At the PBEsol level, Re2C in P63/mmc (remark: not checked against measurements) shows a ħ²ω_p² (Drude, E ∥ a) of 25.7 eV² and a cc component of the squared intraband plasma frequency, (ħω_p,cc)² of 62.3 eV². At the HSE06 level, the In-H pair (In_Sn–H_i) in rutile SnO2 (most stable configuration of each charge state) (remark: not checked against measurements) shows a defect relaxation volume for q = 0 of 6.2 Å³, a slope of the defect formation energy versus biaxial strain in the (001) plane (tensile positive) for charge state 0 of -102 meV/%, a rate of change of the formation energy with uniaxial-stress tensile strain along [100], q = 0, lowest value over orientations of -45 meV/% and a rate of change of the formation energy with uniaxial-stress tensile strain along [100], q = 0, highest value over orientations of 3 meV/%. At the PBEsol level, Zr substituting for Mo at a ⟨100⟩ edge dislocation in Mo in Im-3m (b = ⟨100⟩, line direction ⟨011⟩, slip plane (011), defect spacing of 8.9 Å along the line) shows a Zr nearest-neighbour distance at the dislocation core of 2.58 Å, a Löwdin charge on Zr at the dislocation core of 0.10 e, a lowest-energy site to core center distance of 1.2 Å and an excess Voronoi volume of its most stable site in the clean dislocation core of 23.7 %. According to PBEsol + defect scattering theory, a substitutional P impurity at the Ni site (P_Ni) in AlNi in Pm-3m (remark: not checked against measurements) has a residual resistivity per atomic percent in the dilute limit of 8.15 μΩ cm per at.%. According to optB88-vdW//rev-vdW-DF2, the decomposition of MoNI2* to MoI2* + N* on the Mo/N-terminated (001) surface of β-Mo2N (remark: the same calculation in rev-vdW-DF2 missed its lab check; only an estimate, as no saddle converged) has an intrinsic activation energy of the surface step, from the adsorbed reactant of 1.14 eV. At the r²SCAN level, a Zn atom (neighbours O at 1.97, 1.97, 1.99 and 2.01 Å; nearest metal Zn at 2.75 Å; 2.27 Å from the defect) at interstitial H (charge 0; as H on metal; nearest metals Zn at 1.7 Å, In at 2.0 Å, Zn at 2.3 Å, In at 2.8 Å and In at 2.9 Å) in amorphous InZnO_x (In/Zn = 1/2) (remark: a learned potential made the glass; the structure isn't a minimum in HSE06; the isotropic part lacks core polarization; this form is never the stable one in HSE06) shows a zinc-67 isotropic hyperfine constant of -10.4 MHz, a ⁶⁷Zn hyperfine coupling Axx (smallest-magnitude principal value) of -9.1 MHz, a principal value of A(⁶⁷Zn) with the second-largest magnitude of -10.2 MHz and a principal ⁶⁷Zn HFCC (largest in magnitude) of -11.9 MHz. According to r²SCAN, a Zn atom (bonded to 5 O; to 4 O without the defect; 3.77 Å from the defect) at an O vacancy (charge 0; the missing O was bonded to 2 Ga and 1 Zn; nearest metals Zn at 1.4 Å, Ga at 1.6 Å, Ga at 2.6 Å, Ga at 3.2 Å and Zn at 3.5 Å) in a-InGaZnO4 obtained at a quenching rate of 3 K ps⁻¹ (remark: such values missed their lab check; a learned potential made the glass) has a nuclear quadrupole coupling constant C_Q of ⁶⁷Zn of -23.3 MHz and a quadrupolar asymmetry parameter ηQ of 0.61. According to TASK, missing O atom near the interface of amorphous Al2O3 with amorphous InGa3Zn2O8 (depth in a-Al2O3 = 5.2 Å, relative to interface 1) (remark: one site in one model; shallow levels aren't counted; a lower structure may be missing) has an only stable charge state within the gap of amorphous InGa3Zn2O8 of 2 e. According to optB88-vdW//rev-vdW-DF2, C/MoSi2(10-11) (atomic adlayer, Si-terminated hexagonal-phase substrate) (simulation cell of 1.07 nm² in the surface plane) (remark: not checked against measurements) has an E_f per adsorbate at 0.9 nm⁻² (average, referenced to CH4(g) and H2(g)) of 1.59 eV. According to rev-vdW-DF2 on r2SCAN+rVV10 geometries, the reaction Si-CH3 + HCl → Si-Cl + CH4 of one molecule with one Si-CH3 bond in a-SiC:H with 42 at.% H (modeled as Si40C44H60) (at one 1.89 Å bond picked as typical, with the attacked Si bonded to 3 C and 1 Si, and the leaving C to 3 H and 1 Si at angles of 107°, 107° and 119° to the bond) (remark: barely checked against measurements; the glass is a bond-switching model; probably about 0.2 eV too low, to judge by coupled cluster on molecules; the highest of 2 saddles) has a barrier height ΔE‡ relative to the infinitely separated molecule and glass of 1.49 eV and a transition-state energy above the molecule's lowest state beside the bond of 2.02 eV. According to PBE0-D3(BJ), the gas-phase reaction AlEt3(SMe2) → AlEt3 + Me2S (remark: this method missed its lab check) has a ΔH_diss(298 K) of the bond of 78.8 kJ mol⁻¹ and an entropy of reaction, ΔS_rxn (T = 298 K, P = 1 bar) of 168 J/(mol K). At the transition-state theory on optB88-vdW//r2SCAN+rVV10 level, the reaction SiMe3(NHSiMe3) → C6H18NSi2* + H* (by C-H scission; SiMe3(NHSiMe3) = hexamethyldisilazane) on clean ruthenium (0001) surface (A = 1.01 nm², P = 10 Pa) (remark: r2SCAN+rVV10 missed its lab check on sticking probabilities; assumes that the H is carried off; with estimated vibrations) shows a log₁₀ of the net reaction rate per surface site (s⁻¹) at 150 °C, side reactions ignored of 1.8, a log₁₀ of the net reaction rate per surface site (s⁻¹) at 250 °C, side reactions ignored of 0.9, a log₁₀ of the net reaction rate per surface site (s⁻¹) at 350 °C, side reactions ignored of 0.3 and a log₁₀ of the net reaction rate per surface site (s⁻¹) at 450 °C, side reactions ignored of -0.1. At the transition-state theory on HSE06-D3(BJ)//r2SCAN+rVV10 level, (cyclopentadienyl)tris(dimethylamido)hafnium adsorbed on a full inhibitor layer of butylphosphonic acid (bound by BuPO3H2 + OH* → PC4H10O3* + H2O; 3.4 per nm²) on amorphous SiO2 with 4.1 OH/nm² (lateral cell area: 1.45 nm²) (remark: not checked against measurements; one patch of a glass that a learned potential made; the slab has a lower form; with estimated vibrations) shows a log10(k_des/s⁻¹) for molecular desorption at 150 °C of 11.5 and a log10(k_des/s⁻¹) for molecular desorption at 250 °C of 12.9. At the DD-RSH-CAM level, a substitutional Sn impurity at the Hf site (Sn_Hf) in m-HfO2 shows an E(2−/0) - E_VBM of 5.28 eV and an E_CBM - E(2−/0) of 1.50 eV. According to PBEsol ΔSCF on r2SCAN+rVV10 geometries, an O atom (bonded to C and Sn; one of 4 alike) of gaseous bis(acetylacetonato)tin (Sn(acac)2) (isolated molecule) has an O 1s ionization potential (IP, relative to vacuum, aligned to one experimental line) of 536.78 eV and a ΔEB(O 1s) relative to O bound to 2 H in H2O(g) of -3.12 eV. According to ωB97M-V//ωB97X-D3(BJ), the gas-phase dissociative ionization e⁻ + InMe2(O2CH) → InMe(O2CH)⁺ + CH3 + 2 e⁻ (remark: not checked against measurements) has a thermochemical threshold Eth(0 K) of 9.55 eV. According to r2SCAN+rVV10, the reaction Si2H5* → SiH* + SiH4(g) (elimination from an adsorbed fragment; the group's SiH3 leaves with one of its own H atoms) at the two atoms of one dimer (Si-Si2H5 and Si-H) on 2×1-reconstructed Si(001), otherwise H-terminated (2.36 nm² slab cell) has a zero-point correction to the activation barrier of -0.04 eV and a ZPE contribution to the reaction energy, taken to the separated products of -0.07 eV. According to r2SCAN-D4//ωB97X-D3(BJ), the gas-phase ion-pair formation e⁻ + CF3CN → CF3⁺ + CN⁻ + e⁻ (parent molecule: trifluoroacetonitrile) (remark: not checked against measurements) has a thermochemical threshold Eth(0 K) of 9.96 eV. At the optB88-vdW//rev-vdW-DF2 level, the reaction SiOCH(CH2N(CH3)2)(CH3)* → dmap* + Si* on Ni(111) (dmap: 1-dimethylamino-2-propoxide) (remark: not checked against measurements) shows a reaction energy with each species adsorbed separately of 0.43 eV. According to r2SCAN+rVV10//PBE0-D3(BJ), the gas-phase reaction Ru3(CO)12 → 3 Ru(CO)4 (remark: not checked against measurements) has a heat of dissociation at 298 K of 392.2 kJ mol⁻¹. At the PBEsol ΔSCF on r2SCAN+rVV10 geometries level, a surface F atom (bonded to Al of the adsorbate; 1.8 Å above the adsorbate-free surface's top heavy atom) beside reacted AlMe2(OiPr) (split into C4H10AlFO (with F from the slab, on F) and CH3 (on Si)) on β-Si3N4(0001) with 6.0 F and 6.0 NH per nm² (coverage 0.67 per nm²) (remark: its lab check passed, but had no case like this; other products may be lower) shows a F 1s core-electron binding energy (CEBE) from the adsorbate-free substrate's vacuum level on a scale anchored to one measured line of 690.18 eV. At the DD-PBE0 level, O interstitial in amorphous In-Ga-Zn-O (In:Ga:Zn = 1:3:2) (at a site where it rests at charge 0 as a peroxide ion, with O bonded to Ga at 1.87 Å, Zn at 2.03 Å, and O bonded to Zn at 2.13 Å, In at 2.20 Å, Fermi level at the conduction band minimum, against ½O2) (remark: a learned potential made the glass; not checked against measurements, and a related check on crystals missed; one site in one model; includes a lasting rearrangement of the glass) shows a formation energy of the defect in the 0 charge state of 0.87 eV. At the scalar-relativistic ωB97M-V level, a neutral Ag atom interacting with a neutral Ir atom in vacuum (most stable electronic state found, E = 0 for the dissociated atoms) (remark: not checked against measurements; lacks spin-orbit coupling, which matters here) shows an interatomic potential at 1.1 Å of 168.4 eV, an interatomic potential at 1.2 Å of 108.3 eV, an interatomic potential at 1.3 Å of 69.82 eV, an interatomic potential at 1.4 Å of 44.93 eV, an interatomic potential at 1.5 Å of 28.83 eV and an interatomic potential at 1.6 Å of 18.35 eV. According to r2SCAN with HSE06 band edges + a polaron self-interaction correction, a substitutional Cl impurity at the O site (Cl_O) in monoclinic ZrO2 in P2_1/c (at the 4e position, surrounded by 3 zirconium and 1 oxygen atoms averaging 2.21 Å away) (remark: such peaks were too low in GaN; this method missed its lab check on levels) has a PL peak position for radiative hole capture by the 0 charge state of 4.08 eV.